DFT results

We ran r2SCAN on O substituting for C in Nb8CN4 in P4/mmm (1 in 4) and found that its density of states within about 0.4 eV of the Fermi level is 0.572 states/eV per atom.

When NbCo in Pmma is calculated with r2SCAN, the density of states within about 0.4 eV of the Fermi level is 1.006 states/eV per atom.

We ran r2SCAN on InAu3Zr4 in No. 123 and found that its density of states within about 0.4 eV of the Fermi level is 0.932 states/eV per atom.

We ran HSE06 on a neutral germanium vacancy defect in Zn2Rh4MgGe in No. 123 (32-atom simulation cell) and found that its density of states within about 0.4 eV of the Fermi level is 0.327 states/eV per atom.